According to r²SCAN, Ca4Au in Pm-3m has an electrical resistivity at 300 K of 16 micro-ohm cm.